First-principles data

crystal & system & theory & remark & result \\
\hline
4H-polytype SiC(000-1) with a single H on each top C atom, after it has adsorbed 8.1 H per nm² & 0.98 nm² cell & r²SCAN+rVV10 & a rebuilt layer, which a real surface needn't reach; from a provisional projection; on the hexagonally stacked one of this polytype's two terraces & mean ICOHP of the intact back bonds to C before the modification (surface Si bonded to 1 H of the added atoms) -7.27 eV; mean ICOHP of the intact back bonds to C after the modification (surface Si bonded to 1 H of the added atoms) -7.07 eV \\
diamond(100)-(2×1), with one H on each dimer atom, after adsorbing 2.0 HF per nm² & 1.01 nm² cell & r²SCAN+rVV10 & a rebuilt layer, which a real surface needn't reach; from a provisional projection & mean ICOHP of the intact back bonds to C before the modification (surface C bonded to 1 F of the added atoms) -10.07 eV; mean ICOHP of the intact back bonds to C after the modification (surface C bonded to 1 F of the added atoms) -10.39 eV \\